Computed values

tetragonal Rh2AgZn3 [P4/mmm] by r2SCAN meta-GGA => volume 14.0 A^3/atom